First-principles data

Compound	Space group	System	Functional	Remark	Result
titanium disilicide	Cmcm, orthorhombic	Ni incorporated on the Ti sublattice, chemical potentials bounded by the elemental phases or spontaneous vacancy formation, competing compounds not considered	RPBE on r2SCAN geometries	not checked against measurements	Ni impurity formation energy in the Ti-rich limit, referenced to bulk Ni 2.04 eV; Ni impurity formation energy in the Si-rich limit, referenced to bulk Ni 0.66 eV
zirconium mononitride	Fm3̄m, cubic	Mg interstitial defect	r2SCAN	not checked against measurements	Mg defect formation energy (reference: elemental bulk Mg) 8.52 eV
zirconium disilicide	Cmcm, orthorhombic	In incorporated on the Si sublattice, most stable of the symmetry-inequivalent sites, chemical-potential limits from the pure elements or the onset of spontaneous vacancies, other compounds neglected	r2SCAN	not checked against measurements	In impurity formation energy in the Zr-rich limit, referenced to bulk In -0.22 eV; In impurity formation energy in the Si-rich limit, referenced to bulk In 0.57 eV
TiSi	Pnma	Ca on Si's site, rich limits set by the pure elements or spontaneous vacancies, ignoring other compounds	optB86b-vdW on r2SCAN geometries	not checked against measurements	Ca impurity formation energy in the Ti-rich limit, referenced to bulk Ca 3.21 eV; Ca impurity formation energy in the Si-rich limit, referenced to bulk Ca 4.76 eV
Ni₂Al₃	P3̄m1, trigonal	W incorporated on the Ni sublattice, chemical potentials bounded by the elemental phases or spontaneous vacancy formation, competing compounds not considered	RPBE on r2SCAN geometries	not checked against measurements	W impurity formation energy in the Ni-rich limit, referenced to bulk W 3.51 eV; W impurity formation energy in the Al-rich limit, referenced to bulk W 2.02 eV
Mo2C	Pbcn	Pd on C's site	PBEsol on r2SCAN geometries	not checked against measurements	Pd impurity formation energy, referenced to bulk Pd and diamond 5.68 eV
NbAl3	I4/mmm	Ag on Al's site, the lowest of the inequivalent sites	optB86b-vdW on r2SCAN geometries	not checked against measurements	solution energy of Ag relative to bulk Ag and bulk Al 0.93 eV
hafnium diboride	P6/mmm, hexagonal	Cr incorporated on the Hf sublattice, chemical potentials bounded by the elemental phases or spontaneous vacancy formation, competing compounds not considered	r2SCAN	not checked against measurements; may not be converged with the cell's size	Cr impurity formation energy in the Hf-rich limit, referenced to bulk Cr 3.23 eV; Cr impurity formation energy in the B-rich limit, referenced to bulk Cr 0.02 eV
iridium dioxide	P4₂/mnm, tetragonal	Ta interstitial defect	r2SCAN	not checked against measurements	Ta defect formation energy (reference: elemental bulk Ta) -0.24 eV
ruthenium monoaluminide	Pm3̄m, cubic	one I atom captured by the Al monovacancy, I with 8 Ru and 6 Al neighbors, including Al vacancy formation, chemical potentials from gaseous I2 for I and the pure element for Al	r2SCAN+rVV10 on rescaled r2SCAN geometries	not checked against measurements	solution energy without ZPE correction 3.17 eV; energy of solution corrected for zero-point vibrations using r2SCAN frequencies 3.20 eV
HfN	Fm-3m	C trapped at a vacancy of Hf, C next to 1 N, host N displaced off the lattice sites, including the vacancy's formation, C taken from diamond, removed Hf referred to the pure element	PBEsol on rescaled r2SCAN geometries	not checked against measurements	solution energy without ZPE correction 5.65 eV
tantalum monocarbide	Fm3̄m, cubic	Rh incorporated on the Ta sublattice, chemical potentials bounded by the elemental phases or spontaneous vacancy formation, competing compounds not considered	r2SCAN	not checked against measurements	Rh impurity formation energy in the Ta-rich limit, referenced to bulk Rh 2.84 eV; Rh impurity formation energy in the C-rich limit, referenced to bulk Rh 2.21 eV
vitreous Hf₂Si₂O₅N₂	-	one He atom, deepest energy well in a single cell, centered 2.6 Å from the closest atom of the undisturbed matrix, with a closest contact of 2.64 Å between He and O	r2SCAN on r2SCAN+rVV10 geometries	not checked against measurements; a learned potential made the glass	energy of solution from the gas phase (negative if energetically favourable) 0.07 eV
RuTi	Pm3̄m, cubic	one N atom captured by the Ti monovacancy, N coordinated by 1 Ru and 4 Ti, one Ru displaced from its own site onto the Ti sublattice, vacancy formation energy included, N supplied by NH₃ with H₂ released, removed Ti referenced to elemental Ti	PBEsol on rescaled r2SCAN geometries	not checked against measurements	solution energy without ZPE correction 4.04 eV; energy of solution corrected for zero-point vibrations using r2SCAN frequencies 3.64 eV
Ti₂CN	I4₁/amd, tetragonal	one B atom captured by the N monovacancy, B coordinated by 6 Ti, one C_N antisite, vacancy formation included, B referenced to α-rhombohedral B, removed N referenced to elemental N	RPBE on rescaled r2SCAN geometries	not checked against measurements	solution energy without ZPE correction 2.25 eV
trinickel silicide	Pm3̄m, cubic	vanadium interstitial defect	PBEsol on r2SCAN geometries	not checked against measurements; it pushes an atom of Ni off its site	V defect formation energy (reference: elemental bulk V) 4.06 eV
Ta₂AlC	P6₃/mmc, hexagonal	one B atom captured by the C monovacancy, B coordinated by 6 Ta, vacancy formation energy included, referenced to α-rhombohedral B and elemental C	PBEsol on rescaled r2SCAN geometries	not checked against measurements	solution energy without ZPE correction 0.22 eV
niobium disilicide	P6₂22, hexagonal	Cu incorporated on the Nb sublattice	PBEsol on r2SCAN geometries	not checked against measurements	solution energy of Cu relative to bulk Cu and bulk Nb 3.29 eV
tantalum mononitride	P6̄m2, hexagonal	S interstitial defect, minimum-energy configuration, S_N plus kicked-out N, S coordination 6 Ta + 4 N, off-lattice host N, μ_S from H₂S (reactant) and H₂ (product)	RPBE on rescaled r2SCAN geometries	not checked against measurements; the small cell strains the interstitial, raising its energy	solution energy without ZPE correction 6.78 eV; energy of solution corrected for zero-point vibrations using r2SCAN frequencies 6.74 eV
interstitial Au in amorphous Ta₄₀W₃₅Si₂₅	-	seeded in the largest open-volume sites and relaxed, site-averaged	PBEsol on r2SCAN geometries	not checked against measurements; a learned potential made the glass; the glass settled further at some sites	formation energy in the Au-rich limit (bulk Au reference) 1.03 eV
Ti₂AlN	P6₃/mmc, hexagonal	C interstitial defect, most stable site, C takes a site of N and pushes that atom out, C next to 6 Ti, host N displaced off the lattice sites, C taken from diamond	r2SCAN+rVV10 on rescaled r2SCAN geometries	not checked against measurements; the lowest interstitial has a host atom off its site, which may take a high barrier to reach; in the undisturbed crystal it would dissolve less, bind to vacancies more strongly and perhaps move faster	solution energy without ZPE correction 0.38 eV
zirconium	P6₃/mmc, hexagonal	substitutional Pt dopant	r2SCAN	not checked against measurements	Pt defect formation energy (reference: elemental bulk Pt) -1.24 eV
nickel disilicide	Fm3̄m, cubic	Mo incorporated on the Ni sublattice, chemical potentials bounded by the elemental phases or spontaneous vacancy formation, competing compounds not considered	optB86b-vdW on r2SCAN geometries	not checked against measurements	Mo impurity formation energy in the Ni-rich limit, referenced to bulk Mo 1.64 eV; Mo impurity formation energy in the Si-rich limit, referenced to bulk Mo 0.66 eV
interstitial Ga in amorphous Ru₈₀P₂₀	-	seeded in the largest open-volume sites and relaxed, site-averaged	RPBE on r2SCAN geometries	not checked against measurements; a learned potential made the glass	formation energy in the Ga-rich limit (bulk Ga reference) 0.14 eV; saddle-point solution energy of the lowest-barrier hop vs. bulk Ga 1.11 eV
interstitial Co in amorphous Zr₂Al₂O₇	-	total cell charge 0, mean over cells of the lowest-energy site	HSE06 on r2SCAN geometries	not checked against measurements; a learned potential made the glass; charge or spin leaves the guest in some cells	solution energy with a gas-phase Co atom as reference -1.25 eV
interstitial Cr in amorphous Si₃N₄	-	total cell charge 0, mean over cells of the lowest-energy site	HSE06 on r2SCAN geometries	not checked against measurements; a learned potential made the glass; the guest binds to a flaw of the glass in some cells; the glass settled further in some cells	solution energy with a gas-phase Cr atom as reference -2.77 eV
W2N	I41/amd	Fe on N's site	r2SCAN	not checked against measurements; the host's order may not be its lowest; the ideal crystal is unstable in this method	dissolution energy of Fe with bulk Fe and N₂ as reference states 5.09 eV
dipalladium silicide	P6̄2m, hexagonal	Zr incorporated on the Si sublattice, most stable of the symmetry-inequivalent sites, chemical-potential limits from the pure elements or the onset of spontaneous vacancies, other compounds neglected	PBEsol on r2SCAN geometries	not checked against measurements	Zr impurity formation energy in the Pd-rich limit, referenced to bulk Zr -1.46 eV; Zr impurity formation energy in the Si-rich limit, referenced to bulk Zr 0.84 eV
hafnium monocarbide	Fm3̄m, cubic	Ti incorporated on the Hf sublattice	r2SCAN	not checked against measurements	solution energy of Ti relative to bulk Ti and bulk Hf 0.59 eV
vanadium aluminium carbide	P6₃/mmc, hexagonal	Ag interstitial defect	PBEsol on r2SCAN geometries	not checked against measurements	Ag defect formation energy (reference: elemental bulk Ag) 3.73 eV
vitreous GeSe₂	-	one He atom, deepest energy well in a single cell, centered 3.28 Å from the closest atom of the undisturbed matrix, with a closest contact of 3.29 Å between He and Se	r2SCAN+rVV10	not checked against measurements; a learned potential made the glass	energy of solution from the gas phase (negative if energetically favourable) -0.02 eV; zero-point energy correction to the solution energy 0.02 eV
platinum interstitial in hydrogenated silicon nitride glass (SiN:H), 20 at.% hydrogen	-	total cell charge 0, mean over cells of the lowest-energy site	r2SCAN	not checked against measurements; the glass is a bond-switching model; the glass settled further in some cells	formation energy in the Pt-rich limit (bulk Pt reference) 0.20 eV; solution energy with a gas-phase Pt atom as reference -5.47 eV